glassy SiO₂ of low density, one CO2 molecule, one amorphous cell, at its Si9O9 ring bottleneck, nearest atom 2.34 Å from the center in the gas-free matrix, minimum penetrant–matrix distance C–O 2.56 Å; r2SCAN+rVV10 (remark: not checked against measurements; the glass is a bond-switching model); activation energy of permeability (peak of the lowest-barrier path across the glass, gas-phase reference): 0.35 eV; activation energy for diffusion, from the most stable site to the top of the easiest path through the glass: 0.78 eV; ZPE correction to the activation energy of permeation: 0.04 eV
unmodified molybdenum (110), ordered monolayer of the phosphonic acid C6H7O3P (R-PO(OH)2 → RPO3H* + ½ H2, R = phenyl); BEEF-vdW on rev-vdW-DF2 geometries (remark: this kind of calculation missed its lab check); grafting density giving the lowest per-molecule energy (of 3.58, 4.09 and 4.77): 4.09 molecules/nm²
gas-phase ion-pair dissociation e⁻ + RuCl(CO)₃ → Ru(CO)₃⁺ + Cl⁻ + e⁻; PBE0-D3(BJ)//ωB97X-D3(BJ) (remark: not checked against measurements); minimum energy thermochemically required for the reaction at 0 K: 7.46 eV
initial complex of TaF₅ with SiH₂I₂ on the gas-phase ligand-exchange pathway to TaF₄I + SiH₂FI, 2S+1 = 1; ωB97X-D3(BJ); Si–F separation for the bond created by the reaction: 2.91 Å; MBO of the Si–F bond that forms in the reaction: 0.04
gaseous SnH3Cl, name: chlorotrihydridotin; ωB97M-V//ωB97X-D3(BJ) (remark: not checked against measurements); vertical IE: 11.09 eV; adiabatic ionization energy: 10.66 eV; electron affinity (adiabatic): 0.55 eV; vertical photodetachment energy of the anion: 2.20 eV
interstitial H in amorphous InGaZnO4 (cooled at 3 K/ps), 168-atom sample no. 4, Fermi level at the conduction band minimum, against ½H2; HSE06 (relaxed in HSE06) (remark: a learned potential made the glass; the activation energy is too high, to judge by measurements); E_f + E_m (lowest formation energy, long-range migration barrier), q = +1: 0.36 eV
wurtzite gallium mononitride (No. 186), Ga on the N site (Ga(N)), charge +3, spin 1/2, about Cs symmetry, nucleus: Ga with 3 N at 1.85 to 1.99 Å and 1 Ga at 2.39 Å, 2.39 Å from the atom with the most spin, mean of 2 alike; DD-PBE0 on HSE06 geometries (remark: this charge is never the stable one); ⁶⁹Ga nuclear quadrupole coupling eQV_zz/h: 75.0 MHz; ∫(ρ↑ − ρ↓) dV over the atom's Voronoi cell: 0.059 electrons
L12 Ir₃Ti (No. 221); PBEsol (remark: not checked against measurements); ρ₀λ figure of merit in the constant-mean-free-path approximation: 7.65 ×10⁻¹⁶ Ω m²
O + Cu system (two neutral atoms in free space), lowest-energy electronic solution found, head-on encounter, energy as E_CM; scalar-relativistic PBE0 (remark: not checked against measurements); distance of closest approach at 1000 eV: 0.3861 Å; distance of closest approach at 3000 eV: 0.2425 Å
CCHCHCO(a) → CHCHC(a) + CO(a) on the iridium (211) surface; harmonic transition-state theory on RPBE//rev-vdW-DF2; decadic logarithm of the forward rate coefficient in s⁻¹ at 200 °C: 9.3; decadic logarithm of the forward rate coefficient in s⁻¹ at 300 °C: 10.0; decadic logarithm of the forward rate coefficient in s⁻¹ at 400 °C: 10.6; log₁₀(k_−1/s⁻¹), reverse step, per site with θ = 1 for each reacting adsorbate, T = 300 °C: -2.2
SiH4 adsorbed on Rh(111) precovered with 4.0 Cl per nm², 1.01 nm² cell; optB88-vdW//rev-vdW-DF2 (remark: the same calculation in rev-vdW-DF2 missed its lab check on clean surfaces; an adsorbed state may be short-lived; it may split as it lands); surface binding energy of the adsorbate, E_b (negative if bound): -0.53 eV
single Hf adatom on a freestanding 1T-HfSe₂ monolayer; r2SCAN+rVV10 (remark: such values missed their lab check); E(0/-1) - E_VBM: 0.92 eV; E_CBM - E(0/-1): 0.03 eV; (0/-1) charge transition level relative to the vacuum level: -4.98 eV
*CH₃I → *CH₃ + *I on theta-CuAl₂(001) (Al-terminated); r2SCAN+rVV10//rev-vdW-DF2 (remark: not checked against measurements); ΔE_rxn (species adsorbed separately): -1.85 eV
the gas-phase reaction GeF3(OH) → GeF2(OH) + F; ωB97M(2)//PBE0-D3(BJ); reaction enthalpy for bond cleavage at 298 K: 522.6 kJ mol⁻¹
O + Ta system (two neutral atoms in free space), most stable electronic state found; scalar-relativistic r2SCAN; highest occupied orbital eigenvalue ε_H at 1.1 Å: -3.98 eV; highest occupied orbital eigenvalue ε_H at 1.2 Å: -4.11 eV; highest occupied orbital eigenvalue ε_H at 1.3 Å: -4.24 eV; highest occupied orbital eigenvalue ε_H at 1.4 Å: -4.40 eV; highest occupied orbital eigenvalue ε_H at 1.5 Å: -4.57 eV
Ru(0001), with a quarter layer of O in hcp hollows (2×2), C atom (bonded to O and W; one of 3 alike) of intact adsorbed W(CO)6, coverage 0.99 per nm²; r2SCAN on r2SCAN+rVV10 geometries (remark: at best metastable, as a reacted form is lower); ground-state q_Bader(C): 0.94 e; C Bader charge (core-hole state, incl. hole charge): 0.26 e; number of electrons gained by the adsorbate on core-hole formation from Bader analysis, which overestimates the charge transfer: 0.96
polar orthorhombic (Pca21) HfO₂ with Ca on 3.12% of the cation sites and compensating vacancies on 1.56% of the O sites, (111) growth plane, -2% biaxial strain, disorder represented by a single quasi-random Hf₃₁CaO₆₃ supercell; LDA (remark: not checked against measurements); mean static relative permittivity at constant strain: 20.3; through-thickness static dielectric constant at fixed strain: 21.8; tr(ε_∞)/3: 5.11; static relative permittivity ε_r along the long axis a at constant strain: 18.1; static dielectric constant along b at fixed strain: 21.6; static dielectric tensor component ε_33 at fixed strain, with 3 along the polar axis c: 21.3
amorphous In-Ga-Zn oxide (In:Ga:Zn = 1:4:1), O atom (bonded to 3 Ga and 1 Zn at 1.94 to 2.31 Å), defect-free, quenched sample 1; r2SCAN with semicore states (remark: such values missed their lab check; a learned potential made the glass); electric quadrupole coupling constant C_Q of the O-17 nucleus: 2.88 MHz
Pca2₁ ZrO₂ with 6.25% Ti on the cation sites, ε_xx = ε_yy = -2% referred to the polar phase's (001) plane, this phase's own lowest-energy orientation, one SQS realization, Zr₃₀Ti₂O₆₄; r2SCAN+rVV10; volume per cation site: 33.64 Å3; σ_∥ (mean in-plane stress, tensile positive): -0.1 GPa
the Σ37 (743)[-111] symmetric tilt grain boundary in CsCl-type IrAl; RPBE (remark: not checked against measurements; may depend on the cell's size); W_sep (work of separation): 2.92 J/m2
bare Cu(111) slab, reaction [C5H7O2]* + Hf(OtBu)4 → OtBu* + [C5H7O2]Hf(OtBu)3* (Hf(OtBu)4 = tetrakis(tert-butoxo)hafnium) at a full inhibitor layer of acetylacetone (enol) (bound by Hacac → C5H7O2* + ½ H2; 2.7 per nm²), 1.48 nm² supercell, gas pressure 10 Pa; transition-state theory on optB88-vdW//r2SCAN+rVV10 (remark: not checked against measurements; from a constrained structure, not a true saddle; with estimated vibrations); log10(k/s⁻¹) from the adsorbed state at 250 °C: 1.3
bare Ge(111), with adatoms and rest atoms (2×2), surface Ge atom (bonded to 3 Ge; 0.7 Å below the surface's top heavy atom; one of 3 alike); HSE06 ΔSCF on r2SCAN+rVV10 geometries (remark: the real surface's full reconstruction is left out; a 3p hole stands in for the 3d one); Ge 3d5/2 binding energy (referenced to the vacuum level, calibrated to one measured line): 33.06 eV; Ge 3d5/2 core-level shift with respect to the substrate line: -0.77 eV
CHNH₂(ads) → CHNH(ads) + H(ads) on HfSi(210) (Si termination, b < c < a setting); harmonic transition-state theory on rev-vdW-DF2 (remark: this method missed its lab check on barriers); decadic logarithm of the forward rate coefficient in s⁻¹ at 200 °C: 0.5; decadic logarithm of the forward rate coefficient in s⁻¹ at 300 °C: 2.7; decadic logarithm of the forward rate coefficient in s⁻¹ at 400 °C: 4.3; log₁₀(k_−1/s⁻¹), reverse step, per site with θ = 1 for each reacting adsorbate, T = 300 °C: 3.5
monoclinic HfO2 (P21/c), Cr on Hf's site, charge +2, spin 1, about C1 symmetry, nucleus: Cr with 6 O at 1.65 to 2.18 Å, part of the defect and with the most spin; HSE06 (remark: transition-metal guests' couplings missed their lab check; a lower, rearranged state exists; the orbital term is left out, and may be large); ⁵³Cr isotropic HFCC a_iso: 15.1 MHz; b(⁵³Cr) (hyperfine convention A∥ = a_iso + 2b): 13.5 MHz